Computed values

vdW-DF2 gives ordered Ga2Te2.5Se0.5 [Cm] (remark: doubtful: the cell and its end members may not have kept one structure) an E_mix (ref. Ga2Se3 and Ga2Te3, both C2/m) of 13.20 meV per atom.

LDA gives Mn2Ni3Cu [P4/mmm] (constrained to the Mn2Pd3Cu lattice) an average DOS within approximately ±0.4 eV of the Fermi level of 0.985 states/eV per atom and a maximum local spin moment of 3.352 Bohr magnetons.

PET-OMat-S (machine-learned potential) gives Ca2Fe2Ge2C [C2/m] (remark: without LO-TO splitting) a highest Γ-point phonon frequency of 838 cm^-1.

PET-OMAD-S (machine-learned potential) gives Cs2CaCdSb2 [P-4m2] a B0 of 18 GPa.

RPA@r²SCAN predicts that CaCuO2 [P4/mmm] has a heat of formation of -1.95 eV atom⁻¹.

r²SCAN predicts that ordered LaZnGe0.5Sn0.5 [Amm2] has a calculated band gap Eg of 0.00 eV.

GGA-PBEsol predicts that YGaTe2 [Amm2] has a volume of 25.5 A^3/atom.

SevenNet-0 (machine-learned potential) predicts that Co2Ge2STe3 [R3m] (on the lattice of Sn2Ge2STe3) (remark: without LO-TO splitting) has a highest Γ-point phonon frequency of 217 cm^-1.

r²SCAN predicts that Mo3RhPt2 [P4/mmm] has an average DOS within approximately ±0.2 eV of the Fermi level of 0.656 states/eV per atom, a Drude ħω_p (rms average over x, y and z) of 5.926 eV, a Drude plasma frequency for light polarized in the basal plane of 6.423 eV, an ωp ∥ c of 4.781 eV, a direction-averaged resistivity scaling figure of merit (ρ0λ) of 9.330 10⁻¹⁶ Ω m² and a (ρλ)_ab of 7.828 10⁻¹⁶ Ω m².

OFR2 gives Cu2ZnI4 [P-42m] (remark: doubtful) an electron band mass of 0.25 m0.

r²SCAN predicts that Sr2NaLaIr [P4/mmm] has a ρ0 × λ (∥ c) of 30.14 10⁻¹⁶ Ω m².

r²SCAN gives ZrRuIrAl [F-43m] (remark: doubtful: the gap is so narrow that the bands may be inverted) an electron band mass of 0.11 m0.

HSE06 predicts that ZrNbSiC [P-6m2] has a volume of 14.7 A^3/atom.

BEEF-vdW predicts that AuPS2 [Pm] has a B0 of 17 GPa.

r²SCAN predicts that Rh2Al3 [P-3m1] has a heat of formation of -0.89 eV atom⁻¹.

LDA predicts that TaNbW4Mo2 [P-4m2] (remark: doubtful: it includes the strain energy of another functional's geometry) has a heat of formation of -0.08 eV atom⁻¹.

r²SCAN gives LaTaSi [P4/nmm] (on the lattice of LaZrSi) a Drude ħω_p (rms average over x, y and z) of 2.405 eV, a Drude plasma frequency for light polarized in the basal plane of 2.610 eV, an ωp ∥ c of 1.932 eV, a direction-averaged resistivity scaling figure of merit (ρ0λ) of 29.55 10⁻¹⁶ Ω m², a (ρλ)_ab of 26.12 10⁻¹⁶ Ω m² and a ρ0 × λ (∥ c) of 40.07 10⁻¹⁶ Ω m².

LDA predicts that ZrSe [P4/nmm] has a volume of 19.2 A^3/atom.

r²SCAN gives TlGa3Al2N6 [P3m1] an electron band mass of 0.18 m0.

r²SCAN predicts that ZnAgCu [P3m1] has a basal-plane ρe-ph at 300 K of 5.077 uOhm cm, a phonon-limited resistivity along the c axis at 300 K of 4.458 uOhm cm and an electron-phonon interaction constant lambda of 0.328.

GGA-PBEsol gives Zr4Co4ZnAg [C2/m] a longitudinal sound speed in the polycrystalline material of 5.091 km/s, a vt (polycrystal) of 2.250 km/s and an elastic Debye temperature θD of 302.6 K.

Experiment gives MgSiN2 (Pna21) a density of 3.12 g/cm³ (X-ray density, X-ray powder diffraction). r²SCAN predicts that chalcopyrite MgSiN2 [I-42d] has a D_calc of 3.167 g/cm3, an average nearest-neighbor distance of 1.835 Å, an a-axis lattice constant of 4.588 Å, a unit-cell edge length c of 8.013 Å and an average distance from the N site to its 2 nearest neighbors of 1.750 Å.

HSE06 predicts that Ca3In2O6 [I4/mmm] has a calculated Eg^dir of 3.482 eV and a hole eff. mass (directional harmonic avg.) of 0.843 m0.

GGA-PBEsol gives KTlPb2Cl6 [R3] a heat of formation of -1.31 eV atom⁻¹.